Al2SiTe (space group I-42d); r2SCAN; E_f -0.20 eV/atom
LiIrAs2O6 (space group R3); HSE06 (remark: doubtful: it relaxed to a cell whose proportions differ from the given one's by over 8%); E_f -1.17 eV/atom
AlCa3O (space group Pm-3m); SevenNet-0 (machine-learned potential); E_f -1.33 eV/atom
Sn4SSeTe2 (space group Pmm2); vdW-DF-C09; E_f -0.45 eV/atom